DFT results

D019 TiAl3 by r²SCAN => electronic density of states near the Fermi level (within about 0.2 eV) 0.558 states/eV per atom